PBEsol ΔSCF on r²SCAN+rVV10 geometries run on F-terminated amorphous Al2O3 (7.2 F nm⁻²), surface Al atom (bonded to 4 O and F, and to O of the adsorbate; 1.9 Å below the adsorbate-free surface's top heavy atom) beside intact adsorbed N2O, adsorbed at a surface density of 0.90 × 10¹⁴ per cm² (remark: its lab check passed, but had no case like this; one small patch, and a learned potential made the glass; the surface is metastable, as it has a lower form; its calibration, in a metal, may not carry over) finished: BE(Al 2p3/2) relative to E_vac of the surface prior to adsorption (single-line experimental calibration) = 81.74 eV